DFT results

compound & symmetry & case & functional & electronic density of states near the Fermi level (within about 0.4 eV) [states/eV per atom] \\
\hline
Ca3La2 & R-3m & neutral La-on-Ca antisite (next to 12 Ca), 35-atom cell & r2SCAN+rVV10 & 1.314 \\